Calculated properties

CrMn2Zn (space group Fm-3m) was studied in r²SCAN, where its Re ε_r at 633 nm wavelength equals 1.9 and its imaginary part of the dielectric function at 633 nm equals 6.4.

Within r²SCAN, OSc4SnZn (space group Cmcm, no. 63) is found to have a mean net atomic charge of Sc from Bader analysis of 1.46 e, a mean net atomic charge of Zn from Bader analysis of -2.14 e, a mean net atomic charge of Sn from Bader analysis of -2.18 e and a mean net atomic charge of O from Bader analysis of -1.54 e.